DFT results

compound; method; remark; energy relative to an adatom on the pristine sheet at its deepest site [eV]; energy of the penetration transition state referenced to the adatom on the pristine sheet [eV]
isolated Cr atom on suspended single-layer h-BN containing a V_B, strained 2% biaxially in tension; HSE06+rVV10 on r2SCAN+rVV10 geometries; the same calculation in r2SCAN+rVV10 missed its lab check; -8.89; -7.76